Within r2SCAN+rVV10, FrBrCl₂ (#166) is found to have a volume of 33.1 Å^3/atom. Li₂In₂TeSe₃ (#5) was studied in r2SCAN+rVV10 shifted to the HSE06 gap, where its long-wavelength index of refraction equals 2.41, its high-frequency dielectric constant equals 5.81, its refractive index n (λ = 589 nm) equals 2.63, its birefringence in the long-wavelength limit equals 0.018, its 589 nm birefringence equals 0.024 and its direct absorption edge (α = 1 μm⁻¹) equals 2.50 eV. Ce(SO₄)₂·4H₂O (#70) was studied in r2SCAN+rVV10, where its bulk elastic modulus equals 56 GPa. BaSb (#61) was studied in r2SCAN+rVV10, where its E_f equals -1.17 eV/atom. K₃LiV₂F₉ (#12) was studied in r2SCAN+U, where its minimum V–F interatomic distance equals 1.95 Å, its minimum Li–F interatomic distance equals 2.05 Å and its minimum K–F interatomic distance equals 2.77 Å. Within r2SCAN+rVV10, AgTeSe3 (C2/m) is found to have a mean Bader charge on silver atoms of 0.34 e, a mean Bader charge on tellurium atoms of 0.61 e and a mean Bader charge on selenium atoms of -0.32 e. Y₄PtGe₈ (#25) was studied in DFT (r2SCAN), where its reflectivity for light of wavelength 450 nm equals 49 %, its reflectivity for light of wavelength 550 nm equals 51 %, its reflectivity for light of wavelength 633 nm equals 50 % and its reflectivity for light of wavelength 650 nm equals 50 %. Within DFT (r2SCAN), Au2InAl2 (P63/mmc) is found to have an abs. cross section per particle volume (small sphere in water, 400–700 nm) of 13 μm²/μm³ and an abs. cross section per particle volume (small sphere in water, 700–1350 nm) of 3.7 μm²/μm³. In6IrSe2S (P1) was studied in r2SCAN+rVV10, where its electric field gradient (EFG) V_zz at sulfur nuclei equals -1.72 ×10²¹ V/m², its sulfur electric field gradient (EFG) asymmetry parameter equals 0.27, its modulus of the sulfur nuclear quadrupole coupling e²Qq/h equals 2.88 MHz and its highest NQR transition frequency for S equals 1.46 MHz. Within DFT (r2SCAN), delafossite YbAgO₂ is found to have a Pugh's ratio B/G of 3.87, a v_l of 4.42 km s⁻¹, a v_t of 1.94 km s⁻¹, a Debye-averaged speed of sound of 2.19 km s⁻¹, a θ_Debye of 260 K and a minimal lattice thermal conductivity (k_min) of 0.73 W m⁻¹ K⁻¹. Within DFT (r2SCAN), Mn₂Fe₂Ni₂GaAl (#115) is found to have a number of electrons in occupied 3d states per Mn atom of 5.7, an occupied Mn 3d band center relative to the Fermi level of -2.68 eV, a number of electrons in occupied 3d states per Fe atom of 6.9, an occupied Fe 3d band center relative to the Fermi level of -2.12 eV, a number of electrons in occupied 3d states per Ni atom of 8.9 and an occupied Ni 3d band center relative to the Fermi level of -2.28 eV. Within DFT (r2SCAN), Ba₂CeSnO₆ (#225) is found to have an energy above the convex hull of 0.0 meV/atom, an E_coh of 5.80 eV/atom, a ρ of 6.64 g cm⁻³ and a heat of formation with spin-orbit effects included of -2.966 eV/atom. Hf3CoIr2 (Cmmm) was studied in DFT (r2SCAN), where its magnetic moment equals 0.00 μ_B/atom. KLiZnS2 (I-4m2) was studied in r2SCAN shifted to the HSE06 gap, where its refractive index perpendicular to the c axis at 589 nm equals 2.14 and its index of refraction along c at a wavelength of 589 nm equals 2.09. Within DFT (r2SCAN), CaV₂Ga₄ (#139) is found to have an electric field gradient (EFG) V_zz at calcium nuclei of 1.59 ×10²¹ V/m², a calcium electric field gradient (EFG) asymmetry parameter of 0.00, a modulus of the calcium nuclear quadrupole coupling e²Qq/h of 1.57 MHz, a highest NQR transition frequency for Ca of 0.335 MHz, an electric field gradient (EFG) V_zz at vanadium nuclei of -4.33 ×10²¹ V/m² and a vanadium electric field gradient (EFG) asymmetry parameter of 0.00. Within r2SCAN+rVV10, TlErTe₂ (#166) is found to have a number of electrons in occupied 5p states per Te atom of 4.5 and a barycentre of the filled part of the Te 5p band referenced to the valence band edge E_v of -2.87 eV. VS₃ (#11) was studied in r2SCAN+rVV10, where its DOS at the Fermi level equals 0.26 per eV per atom. Within r2SCAN+rVV10, LaSbSe (Imm2) is found to have a La 5d PDOS at E_F (states/eV/La atom) of 0.013, a La 4f PDOS at E_F (states/eV/La atom) of 0.011, a Sb 5s PDOS at E_F (states/eV/Sb atom) of 0.020, a Sb 5p PDOS at E_F (states/eV/Sb atom) of 0.11 and a Se 4p PDOS at E_F (states/eV/Se atom) of 0.008. Within r2SCAN+rVV10 shifted to the HSE06 gap, C₁₆H₁₇ClO₂Sn (#9) is found to have a direct absorption edge (α = 1 μm⁻¹) of 5.45 eV, a calculated excess of the optical onset over the energy gap of 0.03 eV, a direct absorption edge (α = 10 μm⁻¹) of 5.53 eV, a direct-transition absorption coefficient α(589 nm) of 0.00 per μm and a theoretical maximum power conversion efficiency of a 0.5 μm thick solar cell from direct absorption of 0.0 %. Ca2PdSi (P21/m) was studied in DFT (r2SCAN), where its lightness in the CIE L*a*b* color space equals 75, its a* (CIELAB colour) equals 1, its CIELAB b* equals 12 and its CIELAB chroma equals 12. Within DFT (r2SCAN), Hf₂PdGa (#123) is found to have a lightness in the CIE L*a*b* color space of 78, an a* (CIELAB colour) of -2, a CIELAB b* of 4 and a CIELAB chroma of 5. Within DFT (r2SCAN), CaLaCuAu (#216) is found to have a DOS at the Fermi level of 0.70 per eV per atom. Mg₂PdPt₃Si₄ (#115) was studied in DFT (r2SCAN), where its calculated energy gap equals 0.00 eV. Sr₂Ca₂Zn₃Si₅ (#187) was studied in DFT (r2SCAN), where its mean Bader charge on strontium atoms equals 1.36 e, its mean Bader charge on calcium atoms equals 1.42 e, its mean Bader charge on zinc atoms equals -0.26 e and its mean Bader charge on silicon atoms equals -0.96 e. Cs₃Rb₂KH₆ (#12) was studied in r2SCAN+rVV10, where its energy above the convex hull equals 13 meV/atom, its E_coh equals 1.86 eV/atom and its ρ equals 3.06 g cm⁻³. Within DFT (r2SCAN), MgZrCoRh (F-43m) is found to have a number of electrons in occupied 4d states per Zr atom of 3.2, an occupied Zr 4d band center relative to the Fermi level of -2.36 eV, a number of electrons in occupied 3d states per Co atom of 7.9, an occupied Co 3d band center relative to the Fermi level of -1.64 eV, a number of electrons in occupied 4d states per Rh atom of 8.5 and an occupied Rh 4d band center relative to the Fermi level of -2.71 eV. SrGaBi₂ (#123) was studied in r2SCAN+rVV10, where its modulus of rigidity equals 20.0 GPa, its Young's modulus E equals 52.0 GPa, its lateral contraction ratio ν equals 0.30, its ρ equals 8.20 g cm⁻³, its bulk modulus equals 43.1 GPa and its universal elastic anisotropy index equals 0.31. La₂Mg₁₂Pt₇ (#174) was studied in DFT (r2SCAN), where its La 5d PDOS at E_F (states/eV/La atom) equals 0.88, its La 4f PDOS at E_F (states/eV/La atom) equals 0.081 and its Pt 5d PDOS at E_F (states/eV/Pt atom) equals 0.14. MgCrP₄O₁₂ (#15) was studied in hybrid DFT (HSE06), where its calculated energy gap equals 3.71 eV. Within DFT (r2SCAN), strontium pyroborate (#14) is found to have a ΔE(VB1–VB2) of 0.00 eV. Rb₂NaBr₃ (#15) was studied in r2SCAN+rVV10, where its ΔE(VB1–VB2) equals 0.01 eV. Hf₃Pd₄Zn₄ (#71) was studied in DFT (r2SCAN), where its lightness in the CIE L*a*b* color space equals 79, its a* (CIELAB colour) equals -1, its CIELAB b* equals 7 and its CIELAB chroma equals 8.